DFT results

[rev-vdW-DF2] the transition state for diffusion of O into the Al-terminated Al3Ta(110) surface, 1.4 O atoms/nm², between its most stable site up to 2.15 Å deep and that 2.15 to 5 Å deep: vertical offset of O above the highest atoms of the clean substrate = -1.03 Å, nearest-neighbor O–Al distance = 1.85 Å, nearest-neighbor O–Ta distance = 2.07 Å, Bader net atomic charge Q(O) = -1.73 e
[rev-vdW-DF2] TS for inward diffusion of O at Al-terminated NiAl(100), 1.5 O atoms/nm², between its most stable site on the surface and that up to 2.15 Å deep (remark: run without spin, though it may be magnetic): vertical offset of O above the highest atoms of the clean substrate = -1.28 Å, nearest-neighbor O–Ni distance = 1.93 Å, nearest-neighbor O–Al distance = 1.94 Å, Bader net atomic charge Q(O) = -1.70 e